With G₀W₀@HSE06 with spin-orbit coupling, we obtain for the titanium ruthenium silicide TiRuSi [No. 62] an E$_{inv}$ (G0W0, negative for inverted bands) of 0.42 eV and a class margin from G₀W₀ quasiparticle energies of 0.42 eV.
With G₀W₀@HSE06 with spin-orbit coupling, we obtain for Ga2PbTe [I-42d] an E$_{inv}$ (G0W0, negative for inverted bands) of -0.80 eV and a class margin from G₀W₀ quasiparticle energies of 0.09 eV.
Calculations on Sn6Te5 [C2/m] with G₀W₀@HSE06 with spin-orbit coupling yield an E$_{inv}$ (G0W0, negative for inverted bands) of 0.41 eV and a class margin from G₀W₀ quasiparticle energies of 0.41 eV.